First-principles data

formula  system  functional  remark  thermochemical threshold energy at 0 K [eV]
the gas-phase dissociative ionization e⁻ + i-C3F7OCH3 → CH3OCFCF3 + CF3⁺ + 2 e⁻  parent molecule: heptafluoroisopropyl methyl ether  B2GP-PLYP-D3(BJ)//ωB97X-D3(BJ)  this method's mean absolute error is over its lab check's limit  12.69
electron-induced heterolytic cleavage BCl(OH2) → B(OH2)⁺ + Cl⁻ in the gas phase  -  CCSD(T)//ωB97X-D3(BJ)  not checked against measurements  7.79
HCO⁻ formation from CF3CHO by gas-phase DEA with loss of neutral CF3  parent molecule: trifluoroacetaldehyde  ωB97M-V//ωB97X-D3(BJ)  not checked against measurements  3.20
Cl-atom loss on electron ionization of gaseous MoCl(CO)2 (products: Mo(CO)2⁺ + Cl + 2 e⁻)  -  ωB97M-V//ωB97X-D3(BJ)  not checked against measurements; a ground state's spin is unsure  11.09